Simulation summary

Compound & Space group & Case & experimental value & Functional & Remark & Result \\
\hline
Ga$_{2}$VNb$_{3}$C$_{2}$ & P3m1, #156 & germanium on the gallium site (Ge$_\text{Ga}$) (next to 6 Ga, 3 Nb and 3 V), 1 in every 8 substituted & - & r2SCAN & - & unit cell dimension a 3.101 Å; c-axis lattice parameter 13.26 Å; ⟨d$_{NN}$⟩ (dopant site, 12-fold coordination) 2.917 Å; relative change in volume per atom -0.087 % \\
Hf$_{5}$C$_{4}$N & I4/m, #87 & - & - & r2SCAN & - & unit cell dimension a 7.306 Å; c-axis lattice parameter 4.616 Å; theoretical density 12.87 g cm⁻³; mean nearest-neighbour (NN) spacing 2.301 Å; minimum nearest-neighbour distance 2.299 Å \\
BaSrGe2 & Pmc21 & - & - & r2SCAN & - & unit cell dimension a 4.232 Å; b lattice parameter 6.326 Å; c-axis lattice parameter 9.195 Å \\
LaCaN$_{4}$ & C2, #5 & cadmium on the calcium site (Cd$_\text{Ca}$), 1 in every 4 substituted & - & r2SCAN & - & unit cell dimension a 6.526 Å; b lattice parameter 4.031 Å; c-axis lattice parameter 6.609 Å; ⟨d$_{NN}$⟩ (dopant site, 10-fold coordination) 2.687 Å; relative change in volume per atom 0.926 % \\
AlGa$_{4}$InP$_{6}$ & C2, #5 & - & - & r2SCAN & - & unit cell dimension a 5.530 Å; b lattice parameter 16.58 Å; c-axis lattice parameter 5.537 Å \\
Ru$_{2}$ScGe$_{2}$ & I4/mmm, #139 & - & - & r2SCAN & - & unit cell dimension a 4.194 Å; c-axis lattice parameter 9.567 Å \\
Ga$_{3}$As$_{2}$Sb & P-4m2, #115 & - & - & r2SCAN & - & unit cell dimension a 4.122 Å; c-axis lattice parameter 17.47 Å \\
KCl3 & P-1 & - & - & r2SCAN & - & unit cell dimension a 5.464 Å; b lattice parameter 6.130 Å; c-axis lattice parameter 7.877 Å \\
ZnBeSi$_{2}$As$_{4}$ & I-4, #82 & mercury on the zinc site (Hg$_\text{Zn}$), 1 in every 4 substituted & - & r2SCAN & - & unit cell dimension a 5.501 Å; c-axis lattice parameter 10.84 Å; ⟨d$_{NN}$⟩ (dopant site, 4-fold coordination) 2.564 Å; relative change in volume per atom 1.518 % \\
rock-salt gallium(II) telluride & - & iron on the gallium site (Fe$_\text{Ga}$), 1 in every 27 substituted & - & r2SCAN & - & unit cell dimension a 5.854 Å; ⟨d$_{NN}$⟩ (dopant site, 6-fold coordination) 2.617 Å; relative change in volume per atom -0.728 % \\
MgHfAs2 & - & (11-20) film, about 8 Å thick (on the ordered crystal's own axes) & - & PBEsol & - & unit cell dimension a 6.610 Å; b lattice parameter 6.829 Å; mean nearest-neighbour (NN) spacing 2.599 Å; separation of the outermost nuclei along the surface normal 6.261 Å \\
MnTeMoO$_{6}$ & - & nitrogen on the oxygen site (N$_\text{O}$) (3-fold site) in a sheet, 1 in every 24 substituted & - & PBEsol & not the ground state & unit cell dimension a 5.000 Å; b lattice parameter 5.316 Å; separation of the outermost nuclei along the surface normal 7.635 Å; ⟨d$_{NN}$⟩ (dopant site, 3-fold coordination) 1.995 Å; relative variation of the area per atom -0.475 % \\
Nb$_{8}$AsP$_{7}$ & Amm2, #38 & - & - & r2SCAN & - & unit cell dimension a 3.347 Å; b lattice parameter 6.723 Å; c-axis lattice parameter 22.99 Å \\
W$_{3}$NbTa$_{2}$ & Cmmm, #65 & - & - & r2SCAN & - & unit cell dimension a 4.573 Å; b lattice parameter 13.67 Å; c-axis lattice parameter 6.446 Å; theoretical density 16.59 g cm⁻³; mean nearest-neighbour (NN) spacing 2.788 Å; minimum nearest-neighbour distance 2.784 Å \\
FeCo & Cmme, #67 & - & FeCo (wairauite, Pm-3m): density 8.23 g/cm³ (calculated from X-ray cell) & PBEsol & - & unit cell dimension a 2.775 Å; b lattice parameter 3.971 Å; c-axis lattice parameter 7.919 Å; theoretical density 8.736 g cm⁻³; mean nearest-neighbour (NN) spacing 2.409 Å; minimum nearest-neighbour distance 2.409 Å \\
C49-titanium disilicide & - & molybdenum on the silicon site (Mo$_\text{Si}$) (12-fold site), doped with 5% molybdenum & - & r2SCAN & - & unit cell dimension a 3.544 Å; b lattice parameter 13.47 Å; c-axis lattice parameter 3.608 Å; ⟨d$_{NN}$⟩ (dopant site, 12-fold coordination) 2.753 Å; relative change in volume per atom 1.165 % \\